Task: estimate the HSE06 on r2SCAN geometries result for an O atom (bonded to 2 In and 2 Ga; 3.65 Å from the defect) at interstitial H (charge +1; as a hydroxyl; nearest metals In at 2.5 Å, In at 2.6 Å, Ga at 2.6 Å, In at 2.6 Å and In at 2.7 Å) in amorphous indium gallium oxide with an atomic In:Ga ratio of 2:1 (remark: such values missed their lab check; a learned potential made the glass).
Answer: C_Q(¹⁷O) 2.73 MHz

Task: estimate the r2SCAN-D4//PBE0-D3(BJ) result for the gas-phase reaction Sc(OiPr)3 + H2O → Sc(OH)(OiPr)2 + iPrOH (remark: not checked against measurements; the saddle lies below the separated products; the reactants first form a complex; the barrier from the reactants' complex may be much higher).
Answer: enthalpy of activation, ΔH‡, at T = 298 K for a single step, with separated reactants as the zero of enthalpy -81.2 kJ mol⁻¹